[HSE06 on r2SCAN geometries] amorphous phase of In-Ga-Zn-O with 1:3:6 cation stoichiometry, O atom (neighbours Ga at 1.85 Å (which has 4 O), Zn at 1.89 Å (2 O), Zn at 1.90 Å (4 O); 3.25 Å from the defect) at an O vacancy with one H 4.0 Å away (charge 0; as H on metal; the missing O was bonded to 1 Ga and 3 Zn; the metals nearest to the vacant site are Zn at 1.6 Å, Zn at 1.7 Å, Zn at 1.8 Å, Zn at 3.5 Å and Zn at 3.5 Å) (remark: not checked against measurements; a learned potential made the glass; this form is never the stable one in HSE06): one-third of the trace of the ¹⁷O hyperfine tensor = -50.0 MHz, principal value of A(¹⁷O) with the smallest magnitude = -41.2 MHz, principal ¹⁷O HFCC (middle in magnitude) = -42.0 MHz, largest-magnitude principal component of the oxygen-17 hyperfine interaction = -66.8 MHz
[r²SCAN] reduced-density amorphous InGaZnO4 (ρ = 5.53 g cm⁻³), O atom (neighbours In at 2.05 Å (which has 5 O), In at 2.05 Å (4 O), In at 2.19 Å (6 O); 3.08 Å from the defect) at an O vacancy with one H 2.4 Å away (charge 0; as H on metal; the missing O was bonded to 2 In and 1 Zn; the metals nearest to the vacant site are In at 1.9 Å, In at 2.3 Å, Zn at 2.4 Å, In at 3.2 Å and Zn at 3.3 Å) (remark: not checked against measurements; a learned potential made the glass; this form is never the stable one in HSE06): one-third of the trace of the ¹⁷O hyperfine tensor = -34.9 MHz, principal value of A(¹⁷O) with the smallest magnitude = -18.5 MHz, principal ¹⁷O HFCC (middle in magnitude) = -19.6 MHz, largest-magnitude principal component of the oxygen-17 hyperfine interaction = -66.6 MHz